{"formula": "hexagonal La2O3", "sg": "No. 164", "case": "Ge-on-La substitution, N↑ − N↓ equivalent to 0 μB at q = +1 and 1 μB at q = 0", "xc": "HISS", "remark": "one charge is never the lowest (negative U); the carrier changes its orbital on the way; the host also self-traps holes; such barriers missed their lab check, and real ones can be far lower", "classical capture barrier from the configuration-coordinate curves (hole capture at charge 0) [eV]": 1.05}
{"formula": "2H-AlN", "case": "Mg-Ge pair (Mg(Al)–Ge(Al)), charge 0, atom: Mg with 4 N at 2.01 to 2.05 Å, part of the defect", "xc": "r2SCAN ΔSCF", "remark": "such values missed their lab check, which had only other elements; the frozen core may make Mg's shifts 10 to 20% too large", "core-level Mg 2p binding-energy shift (relative to Mg on Al's site at charge -1) [eV]": 0.57, "initial-state part of the Mg 2p shift (relative to Mg on Al's site at charge -1) [eV]": 0.56, "final-state (screening) part of the Mg 2p shift (relative to Mg on Al's site at charge -1) [eV]": 0.01}